AgGeF6 (space group C2/m) by HSE06 => calculated band gap 2.5 eV
Gd2RuPt (space group P4/mmm) by r2SCAN => calculated band gap 0.0 eV